Calculated properties

ThB2O5 in C2/c, calculated at 300 K | DFT (r2SCAN) | frequency below which heat is carried (90%) 166 cm-1
CaMn2Si2 in I4/mmm | r²SCAN+SOC | orbital moments (spins along c, Mn) 0.011 μB | orbital moments (spins along a, Mn) 0.013 μB
fergusonite LuNbO4 in C2/c, substitutional titanium impurity at the niobium site (TiNb) | r²SCAN with HSE06 band edges | transition level above valence band (0/-1) 0.97 eV | transition level below conduction band (0/-1) 4.26 eV
wadsleyite (Mg2SiO4) in Imma, substitutional phosphorus impurity at the silicon site (PSi), under the most favorable growth conditions for the defect | r²SCAN with HSE06 band edges | formation energy with Fermi level at valence band top (charge +1) -2.63 eV | formation energy with Fermi level at valence band top (charge 0) 3.20 eV | formation energy with Fermi level at valence band top (charge -1) 7.18 eV
Sc2Ir3Ga in P63/mmc, 193Ir nuclear gamma resonance (NGR) spectrum | DFT (r2SCAN) | quadrupole splitting (Ir) -4.85 mm/s | field gradient Vzz (Ir) -28.8 ×10²¹ V/m² | field gradient's asymmetry (Ir) 0.77
Cr2AlB2 in Cmmm | DFT (r2SCAN) | states at the Fermi level 0.13 per eV per atom
La3TiBi5 in P63/mcm | r²SCAN+rVV10 | lowest plasmon 13.26 eV | width of hyperbolic range 0.00 eV
LaTaO4 in I41/a, electron carriers | HSE06+SOC | highest power factor over relaxation time (300 K) 19 ×10¹⁰ W/(m K² s) | highest power factor over relaxation time (600 K) 35 ×10¹⁰ W/(m K² s) | highest power factor over relaxation time (900 K) 40 ×10¹⁰ W/(m K² s)